{"formula": "LiNbO3-type ZnSnO3", "case": "Cu_Sn center, 1 in every 8 substituted", "xc": "PBE0", "remark": "doubtful", "calculated largest gap near E_F [eV]": 2.096, "lab value": "undoped ZnSnO3 (R3c): band gap 3.4 eV"}
{"formula": "UIr2Ge2", "sg": "P4/nmm, #129", "xc": "LDA", "remark": "not the ground state", "calculated band-gap energy [eV]": 0.0}
{"formula": "KHSeO3", "sg": "P-1, #2", "case": "(110) surface, 10.0 Å thick", "xc": "r²SCAN", "IP [eV]": 6.7}
{"formula": "TiPd4Al3", "sg": "R-3m, #166", "case": "Sn_Al center (site 1 of 2), 1 in every 12 substituted", "xc": "AM05", "remark": "doubtful: it includes the strain energy of another functional's geometry", "substitution energy E_sub [eV]": 1.2}
{"formula": "HfTa3Ge2", "sg": "Fmm2, #42", "xc": "r²SCAN", "density of electronic states g(E) within roughly 0.4 eV on either side of the Fermi level [states/eV per atom]": 0.530}
{"formula": "InBiTe2", "sg": "R3m, #160", "case": "(11-20) surface, 13.1 Å thick", "xc": "PBEsol", "electron affinity (EA) [eV]": 4.0}
{"formula": "AuAsTe", "sg": "Cm", "case": "(010) surface, 4.0 Å film", "xc": "PBEsol", "workfunction [eV]": 3.9}
{"formula": "WPtAl", "sg": "I-4m2, #119", "case": "V_Al× center (next to 4 Al, 4 Pt and 4 W), supercell of 24 atoms", "xc": "r2SCAN+rVV10", "density of electronic states g(E) within roughly 0.4 eV on either side of the Fermi level [states/eV per atom]": 0.501}
{"formula": "MoO2Cl2", "case": "N_O center (site 2 of 2) in a sheet, 1 in every 8 substituted", "xc": "HSE06", "substitution energy E_sub [eV]": 4.7}
{"formula": "Ga4Al4TeSe7", "sg": "P3m1, #156", "xc": "r2SCAN+D3(BJ)", "lattice parameter a [angstrom]": 3.791, "c lattice constant [angstrom]": 32.68}
{"formula": "Ti10CuSb5", "sg": "C2, #5", "case": "Cu_Ti× center (6-fold site), 32-atom host supercell, chemical potentials taken from the elemental phases", "xc": "MACE-MPA-0 (machine-learned potential)", "formation energy E_f [eV]": 1.2}
{"formula": "Ni6In2SnSb", "sg": "P2, #3", "xc": "PBEsol", "density of electronic states g(E) within roughly 0.4 eV on either side of the Fermi level [states/eV per atom]": 0.614}
{"formula": "Rh3Cu7", "sg": "C2/m, #12", "case": "(100) surface, 12.9 Å thick", "xc": "HSEsol", "calculated band-gap energy [eV]": 0.0}
{"formula": "MnPt6Ni5", "sg": "P2/m, #10", "case": "(001) surface, 19.4 Å thick", "xc": "MACE-MPA-0 (machine-learned potential)", "E_surf [J m⁻²]": 1.7}
{"formula": "ordered W0.1Mo0.9", "sg": "P4/mmm, #123", "xc": "SG4", "remark": "doubtful: it includes the strain energy of another functional's geometry", "formation energy [eV atom⁻¹]": 0.0}
{"formula": "Rh2Sn", "sg": "Pnma", "case": "(110) surface, 5.0 Å film", "xc": "PBEsol", "workfunction [eV]": 4.6}
{"formula": "RbLi2SbBr6", "sg": "R-3, #148", "xc": "PBEsol", "lattice parameter a [angstrom]": 6.845, "c lattice constant [angstrom]": 24.70, "D_calc [g/cm3]": 3.481, "mean nearest-neighbor separation [angstrom]": 2.786, "shortest interatomic contact [angstrom]": 2.704}
{"formula": "BiSb2GaSe6", "sg": "Cm, #8", "xc": "rVV10", "average layer spacing d_avg [angstrom]": 9.784}
{"formula": "Cs2GeClBr5", "sg": "I4mm, #107", "case": "Si_Ge center, 1 in every 4 substituted", "xc": "PET-OMat-S (machine-learned potential)", "substitution energy E_sub [eV]": -0.8}
{"formula": "HfZr3CN3", "sg": "P4mm, #99", "case": "V_C× center, supercell of 32 atoms", "xc": "PBEsol", "density of electronic states g(E) within roughly 0.4 eV on either side of the Fermi level [states/eV per atom]": 0.309}
{"formula": "V2Co2PtNi3", "sg": "I4mm, #107", "xc": "PBEsol", "density of electronic states g(E) within roughly 0.4 eV on either side of the Fermi level [states/eV per atom]": 1.213, "spin polarization ratio near the Fermi energy [%]": -35.26, "maximum atom-resolved spin moment [μB]": 1.702}
{"formula": "Pb4SSeTe2", "sg": "P2/m", "xc": "r²SCAN", "lattice parameter a [angstrom]": 7.712, "b lattice parameter [angstrom]": 4.460, "c lattice constant [angstrom]": 7.729}
{"formula": "Ca2Pd3Zn", "sg": "R-3m, #166", "xc": "BLYP", "density of electronic states g(E) within roughly 0.4 eV on either side of the Fermi level [states/eV per atom]": 0.347}
{"formula": "Fe6Ga4Si5Ge3", "sg": "Amm2", "xc": "SevenNet-0 (machine-learned potential)", "v_t (polycrystal) [km s⁻¹]": 2.251, "Debye temperature from elastic constants [K]": 320.6}
{"formula": "Y3Pd4Ga4", "sg": "C2/m, #12", "case": "Cd_Ga center, 1 in every 12 substituted", "xc": "r²SCAN", "density of electronic states g(E) within roughly 0.4 eV on either side of the Fermi level [states/eV per atom]": 0.521}
{"formula": "InAsF6", "sg": "R-3, #148", "case": "(11-20) surface, 7.6 Å thick", "xc": "r²SCAN", "calculated band-gap energy [eV]": 4.4}
{"formula": "In4Ga3AlSb8", "sg": "Pm", "case": "neutral In-on-Ga antisite (site 2 of 3), 32-atom cell, from the pure elements", "xc": "optPBE-vdW", "remark": "doubtful: it includes the strain energy of another functional's geometry", "formation energy E_f [eV]": 0.3}
{"formula": "ZrFe3B2", "sg": "P6/mmm, #191", "xc": "HSE06", "density of electronic states g(E) within roughly 0.4 eV on either side of the Fermi level [states/eV per atom]": 0.408, "spin polarization ratio near the Fermi energy [%]": 12.83, "maximum atom-resolved spin moment [μB]": 2.699}
{"formula": "Nb2WSi2", "sg": "P4/mbm", "case": "(100) surface, 6.6 Å film", "xc": "HSE06", "remark": "doubtful: it includes the strain energy of another functional's geometry", "E_surf [J m⁻²]": 2.6}
{"formula": "Bi2Se3O10", "sg": "C2/c, #15", "case": "Br_Se center (4-fold site), 1 in every 6 substituted", "xc": "SevenNet-0 (machine-learned potential)", "remark": "doubtful: it relaxed to a cell whose proportions differ from the given one's by over 8%", "substitution energy E_sub [eV]": 4.1}
{"formula": "NiAl5", "sg": "I4/mcm", "case": "Si substituting for Al (10-fold site), 1 in 40", "xc": "r²SCAN", "density of electronic states g(E) within roughly 0.4 eV on either side of the Fermi level [states/eV per atom]": 0.273}
{"formula": "Rh2Ni5Al7", "sg": "P2/m, #10", "xc": "r²SCAN", "density of electronic states g(E) within roughly 0.4 eV on either side of the Fermi level [states/eV per atom]": 0.425}